Computed values

V_O with added H near the a-Al2O3/a-In3GaZn2O8 interface, 0.4 Å into the amorphous Al2O3 from interface 2 | TASK (remark: one site in one model; a metastable level in HSE06; the passivant doesn't stay bonded at the defect; includes a wider rearrangement of the stack; the same calculation in HSE06 missed its lab check) | +2/+1 trap level above the valence band edge of amorphous In3GaZn2O8 0.15 eV
V_O defect in the interface region of a-HfO2 on a-In3GaZn2O8, 2.9 Å into the amorphous In3GaZn2O8 from interface 1 | TASK (remark: one site in one model; the glass itself may hold the carrier; includes a wider rearrangement of the stack; a lower structure may be missing; the same calculation in HSE06 missed its lab check) | +2/0 trap level above the valence band edge of amorphous In3GaZn2O8 2.02 eV